Mo2SeTe3, sheet by RPBE => calculated smallest direct gap 1.270 eV
PtCu₄ (space group R3̄m), +1.5% biaxial strain in the (0001) plane by rSCAN => calculated band gap 0.0 eV
titanium(IV) telluride (space group P6₃/mmc), on the lattice of MoTe2 by optB88-vdW => density of states at the Fermi level 0.623 states/eV per atom
LaBiFe₂O₆ (space group R32), -2.4% biaxial strain in the (0001) plane, other dimensions held by GGA-PBEsol (remark: doubtful) => energy relative to the unstrained cell 16.56 meV/atom